Calculated properties

formula & functional & remark & common logarithm of the doping limit per cubic centimetre \\
\hline
Ga-doped Ge (10^19.92 cm⁻³) grown at 700 °C & VASP (PBEsol with hybrid band edges) & in holes, at the solubility limit & 20.49 \\